Simulation summary

compound & symmetry & case & theory & remark & result \\
\hline
Mo3Si & Pm-3n & dissolved Cr, rich limits set by the pure elements or spontaneous vacancies, ignoring other compounds & PBEsol on r2SCAN geometries & the same calculation in r2SCAN missed its lab check & activation energy for Mo-vacancy-mediated diffusion at equilibrium under Mo-rich conditions, referenced to the most stable site 5.02 eV; equilibrium activation energy Q for diffusion via Mo vacancies in the Si-rich limit, measured from its lowest-energy site 4.53 eV \\
MoC & P-6m2 & Fe solute, rich limits from the elemental reference phases or the onset of spontaneous vacancy formation, neglecting secondary compound phases & DFT-r2SCAN & this method missed its lab check & activation energy for Mo-vacancy-mediated diffusion at equilibrium under Mo-rich conditions, referenced to the most stable site 8.57 eV; equilibrium activation energy Q for diffusion via Mo vacancies in the C-rich limit, measured from its lowest-energy site 8.15 eV \\